{"formula": "hexagonal Zr6NbBi2", "sg": "#189", "xc": "r²SCAN", "N(EF) with SOC [per eV per atom]": 0.80}